According to PBEsol ΔSCF on r2SCAN+rVV10 geometries, a surface Al atom (bonded to 5 O; 2.4 Å below the adsorbate-free surface's top heavy atom) beside intact adsorbed ZnEt2 on bare a-Al2O3 (adsorbed at a surface density of 0.90 × 10¹⁴ per cm²) (remark: its lab check passed, but had no case like this; one small patch, and a learned potential made the glass; its calibration, in a metal, may not carry over; at best metastable, as a reacted form is lower; a bond of the surface opens) has an Al 2p3/2 binding energy (referenced to the vacuum level of the adsorbate-free surface, calibrated to one measured line) of 80.23 eV.
At the r2SCAN ΔSCF on r2SCAN+rVV10 geometries level, a surface Al atom (bonded to 3 N and F; 1.8 Å below the adsorbate-free surface's top heavy atom) beside intact adsorbed CO on AlN(0001), with three F for every four top Al atoms (coverage 1.00 per nm²) (remark: its lab check passed, but had no case like this; the slab has an unscreened polarization field; the slab's own field lowers the top's lines by roughly 0.55 eV against the substrate's; its calibration, in a metal, may not carry over; a bond of the surface opens) shows an Al 2p3/2 binding energy (referenced to the vacuum level of the adsorbate-free surface, calibrated to one measured line) of 81.08 eV.